DFT results

| Crystal | System | Functional | Remark | Result |
|---|---|---|---|---|
| the gas-phase reaction Ru(C2H5)Cp(CO)2 + cyclo[OSiH2OSiH2OSiH2] → Ru(OSiH2OSiH2OSiH2CH2CH3)Cp(CO)2 | second reactant: a molecular model of a siloxane ring of three Si; surface modeled: silica | transition-state theory with Eckart tunneling on r2SCAN-D4//ωB97X-D3(BJ) | not checked against measurements; part of the path wasn't followed, so the barrier may be higher | log10 rate constant (cm3 molecule-1 s-1, 100 °C, high-P limit) -50.3; log10 rate constant (cm3 molecule-1 s-1, 200 °C, high-P limit) -43.0; log10 rate constant (cm3 molecule-1 s-1, 300 °C, high-P limit) -38.2; log10 rate constant (cm3 molecule-1 s-1, 400 °C, high-P limit) -34.8 |
| amorphous Ga2O3 | O atom (bonded to 3 Ga; 3.62 Å from the defect) at interstitial H (charge -1; as a hydroxyl; nearest metals Ga at 2.5 Å, Ga at 2.5 Å, Ga at 2.6 Å, Ga at 2.7 Å and Ga at 2.7 Å) | LAK on r2SCAN geometries | such values missed their lab check; a learned potential made the glass; metals trap two of the electrons, and in HSE06 such forms are almost never as stable as charge +1; includes a lasting rearrangement of the glass | electric quadrupole coupling constant C_Q of the O-17 nucleus 5.24 MHz |